- (11-20) Ti₄C₂PSe surface (P-6m2), 4.8 Å film: HSE06 mean density of states in a window of roughly ±0.2 eV centred on EF 0.396 states/eV per atom
- (1 0 0) V₂TaNb₂C₅ surface (C2/m), 13.3 Å film: PBEsol mean density of states in a window of roughly ±0.2 eV centred on EF 0.403 states/eV per atom
- MgPd₅Zn₂ (I4/mmm): PBEsol mean density of states in a window of roughly ±0.2 eV centred on EF 0.206 states/eV per atom, arithmetic mean of the Voigt and Reuss shear moduli 59.76 GPa, Young's modulus (Voigt–Reuss–Hill average) 159.1 GPa, C11 233.6 GPa, C12 96.66 GPa, C13 142.1 GPa
- YHfSb (P4/nmm), (001) surface, 8.1 Å film: LDA (remark: doubtful) mean density of states in a window of roughly ±0.2 eV centred on EF 0.879 states/eV per atom
- (0 1 0) Ag₂Te₂Se surface (C2/m), 8.2 Å film: HSE06 mean density of states in a window of roughly ±0.2 eV centred on EF 0.297 states/eV per atom
- Ti2Pd2Sn (R-3m), (0001) surface, 4.7 Å film: r²SCAN+D3(BJ)-ATM mean density of states in a window of roughly ±0.2 eV centred on EF 0.550 states/eV per atom, degree of spin polarisation around EF 48.71 %, maximum local spin moment 0.614 Bohr magnetons
- Nb₅Al₃, (101)-oriented film, about 11 Å thick: HSE06 mean density of states in a window of roughly ±0.2 eV centred on EF 0.605 states/eV per atom
- Ca2Pd2Cu (Immm), (100) surface, 8.5 Å film: rev-vdW-DF2 mean density of states in a window of roughly ±0.2 eV centred on EF 0.344 states/eV per atom
- CaMnIrGe2 (I-4m2), (100) surface, 8.0 Å film: HISS mean density of states in a window of roughly ±0.2 eV centred on EF 0.341 states/eV per atom, degree of spin polarisation around EF 29.50 %, maximum local spin moment 4.170 Bohr magnetons
- La4Zn2In (R-3m), (10-11) surface, 8.9 Å film: PBEsol mean density of states in a window of roughly ±0.2 eV centred on EF 0.995 states/eV per atom
- (1 0 0) CoPd₃Ni₄ surface (I4/mmm), 7.4 Å film: PBEsol mean density of states in a window of roughly ±0.2 eV centred on EF 1.454 states/eV per atom, degree of spin polarisation around EF -73.15 %, maximum local spin moment 2.026 Bohr magnetons
- (10-10) Y₃NiZn₂Al₃ surface (P-62m), 18.0 Å film: HISS mean density of states in a window of roughly ±0.2 eV centred on EF 0.461 states/eV per atom
- (1 1 0) Hf₄MnFe₃ surface (P4/mmm), 11.0 Å film: PBEsol mean density of states in a window of roughly ±0.2 eV centred on EF 0.799 states/eV per atom, degree of spin polarisation around EF -42.51 %, maximum local spin moment 2.760 Bohr magnetons
- (1 0 0) Cu₂AlTeSe₂ surface (Cmc2₁), 17.7 Å film: vdW-DF2 mean density of states in a window of roughly ±0.2 eV centred on EF 0.637 states/eV per atom
- (1 1 0) TiNbV surface (P4/nmm), 4.5 Å film: HSE06 mean density of states in a window of roughly ±0.2 eV centred on EF 1.179 states/eV per atom
- 1T-PdSe2 (P-3m1): LDA mean density of states in a window of roughly ±0.2 eV centred on EF 0.411 states/eV per atom, average Fermi velocity 5.568 10⁵ m/s